Pt<sub>2</sub>CuAu<sub>8</sub> (C2/m) by r²SCAN -> mean Bader basin volume (Pt) 16.9 Å³, mean Bader basin volume (Cu) 11.4 Å³, mean Bader basin volume (Au) 17.1 Å³
ZrPdIn (P6<sub>3</sub>/mmc) by r²SCAN -> mean Bader basin volume (Zr) 15.8 Å³, mean Bader basin volume (Pd) 21.5 Å³, mean Bader basin volume (In) 19.7 Å³
YSb<sub>2</sub> (Cmce) by r2SCAN+rVV10 -> mean Bader basin volume (Y) 16.8 Å³, mean Bader basin volume (Sb) 33.0 Å³
K<sub>3</sub>PrBi<sub>2</sub>Se<sub>6</sub> (C2/m) by r2SCAN+rVV10 -> mean Bader basin volume (K) 21.5 Å³, mean Bader basin volume (Pr) 21.0 Å³, mean Bader basin volume (Bi) 23.9 Å³, mean Bader basin volume (Se) 38.4 Å³
protoamphibole Mg<sub>7</sub>Si<sub>8</sub>O<sub>22</sub>F<sub>2</sub> by r²SCAN -> mean Bader basin volume (Mg) 4.7 Å³, mean Bader basin volume (Si) 2.7 Å³, mean Bader basin volume (O) 15.9 Å³, mean Bader basin volume (F) 15.1 Å³
Cs<sub>2</sub>ReO<sub>2</sub>S<sub>2</sub> (C2/c) by r2SCAN+rVV10 -> mean Bader basin volume (Cs) 35.9 Å³, mean Bader basin volume (Re) 14.8 Å³, mean Bader basin volume (O) 17.2 Å³, mean Bader basin volume (S) 34.2 Å³
VCrRhPt (I-4m2) by r²SCAN -> mean Bader basin volume (V) 9.7 Å³, mean Bader basin volume (Cr) 10.3 Å³, mean Bader basin volume (Rh) 16.5 Å³, mean Bader basin volume (Pt) 19.1 Å³
Na<sub>2</sub>MgPaS<sub>4</sub> (P2/m) by r²SCAN -> mean Bader basin volume (Na) 9.2 Å³, mean Bader basin volume (Mg) 6.0 Å³, mean Bader basin volume (Pa) 19.7 Å³, mean Bader basin volume (S) 32.3 Å³
PbYCuTe<sub>3</sub> (Cmcm) by r2SCAN+rVV10 -> mean Bader basin volume (Pb) 26.5 Å³, mean Bader basin volume (Y) 16.0 Å³, mean Bader basin volume (Cu) 16.0 Å³, mean Bader basin volume (Te) 38.0 Å³
TlTaH2Cl8 (P-1) by r2SCAN+rVV10 -> mean Bader basin volume (Tl) 32.3 Å³, mean Bader basin volume (Ta) 10.7 Å³, mean Bader basin volume (H) 3.8 Å³, mean Bader basin volume (Cl) 30.8 Å³
HfNbMo<sub>4</sub> (Cmmm) by r²SCAN -> mean Bader basin volume (Hf) 13.9 Å³, mean Bader basin volume (Nb) 15.9 Å³, mean Bader basin volume (Mo) 17.7 Å³
Sc6Ge2P3Se (C2/m) by r²SCAN -> mean Bader basin volume (Sc) 11.0 Å³, mean Bader basin volume (Ge) 29.8 Å³, mean Bader basin volume (P) 27.6 Å³, mean Bader basin volume (Se) 28.5 Å³
YAlGe (I4/mmm) by r²SCAN -> mean Bader basin volume (Y) 16.3 Å³, mean Bader basin volume (Al) 14.6 Å³, mean Bader basin volume (Ge) 29.9 Å³
BaMg<sub>2</sub>Ga<sub>2</sub> (I4/mmm) by r²SCAN -> mean Bader basin volume (Ba) 28.9 Å³, mean Bader basin volume (Mg) 9.7 Å³, mean Bader basin volume (Ga) 40.3 Å³
Rh<sub>2</sub>AgSi (P4/mmm) by r²SCAN -> mean Bader basin volume (Rh) 15.8 Å³, mean Bader basin volume (Ag) 16.1 Å³, mean Bader basin volume (Si) 8.5 Å³
TiMn2Pt8 (C2/m) by r²SCAN -> mean Bader basin volume (Ti) 8.8 Å³, mean Bader basin volume (Mn) 10.1 Å³, mean Bader basin volume (Pt) 17.1 Å³